Calculated properties

formula & symmetry & functional & 400–700 nm absorption cross section per volume of a sphere in water in the small-particle limit [μm²/μm³] & 700–1350 nm absorption cross section per volume of a sphere in water in the small-particle limit [μm²/μm³] \\
\hline
RhCa$_3$ & Pnma & r2SCAN & 30 & 7.8 \\